DFT results

formula	space group	method	result	measured
CaTi2O4-type MgAl2O4	-	SevenNet-0+D3(BJ) (machine-learned potential)	Voigt–Reuss–Hill shear modulus 116.1 GPa; E_Hill 293.6 GPa; ν_VRH 0.265; isotropic aggregate VP 9.614 km/s; speed of sound (shear waves, polycrystal) 5.439 km/s; Debye temperature from elastic constants 879.0 K	MgAl2O4 (Fd-3m): shear modulus = 107 GPa (ceramic, extrapolated to zero porosity), Debye temperature = 862 K (300 K, from elastic constants, derived from measured elastic moduli at T); MgAl2O4 (spinel, Fd-3m): Young's modulus = 260 GPa (typical, dense ceramic), Poisson's ratio = 0.26 (polycrystal, 293 K), longitudinal speed of sound = 9.794 km/s (single crystal, 298 K, natural spinel disordered by heat treatment, isotropic average from single-crystal elastic constants, resonant ultrasound), transverse speed of sound = 5.522 km/s (single crystal, 298 K, natural spinel disordered by heat treatment, isotropic average from single-crystal elastic constants, resonant ultrasound)
KInCl3	#146	DFT-PBEsol	Voigt–Reuss–Hill shear modulus 6.05 GPa; E_Hill 16.39 GPa; second-order elastic constant C11 30.50 GPa; second-order elastic constant C12 18.92 GPa	-